Simulation summary

monoclinic HfO₂, Wᵢ defect, charge -3, spin 1/2, about C1 symmetry, nucleus: O with 4 Hf at 2.11 to 2.26 Å, 3.64 Å from the atom with the most spin by r2SCAN on HSE06 geometries (remark: this charge is never the stable one; in a test radical the isotropic part was over 25% off the all-electron value) -> isotropic part of the ¹⁷O hyperfine tensor -12.3 MHz, anisotropic ¹⁷O hyperfine coupling constant b (A∥ = a + 2b) -2.87 MHz
low quartz (SiO₂), As_Si defect, charge 0, spin 1/2, about C2 symmetry, nucleus: O with 1 Si at 1.63 Å and 1 As at 1.74 Å, 1.74 Å from the atom with the most spin, mean of 2 alike by DD-PBE0 on HSE06 geometries (remark: this charge is never the stable one) -> isotropic part of the ¹⁷O hyperfine tensor -22.0 MHz, anisotropic ¹⁷O hyperfine coupling constant b (A∥ = a + 2b) -7.29 MHz, ¹⁷O nuclear quadrupole coupling e²Qq/h -8.07 MHz, atomic spin population (Voronoi partitioning) 0.037 electrons